Formula & System & Functional & Remark & Initial-state chemical shift of the O 1s binding energy from its mean in the defect-free film [eV] & Initial-state ΔBE(O 1s) vs. the same atom without the defect [eV] \\
\hline
non-crystalline InGaZnO4 & O atom (bonded to 1 In and 2 Ga; 2.86 Å from the defect) at interstitial H (charge -1; as H on metal; nearest metals Ga at 1.7 Å, Zn at 1.8 Å, Ga at 2.9 Å, Zn at 2.9 Å and Ga at 3.2 Å) & r2SCAN & not checked against measurements; a learned potential made the glass; usually not the lowest form at this charge; without the cell's charged background, about 0.2 eV higher per unit of positive charge; with the core hole its sign may differ & -0.02 & -0.14 \\